Simulation summary

compound	case	functional	remark	density of states within about 0.4 eV of the Fermi level [states/eV per atom]
CaF2-type cobalt disilicide	neutral vacancy on the Si sublattice (V_Si), 48-atom supercell	DFT (LDA)	doubtful	0.417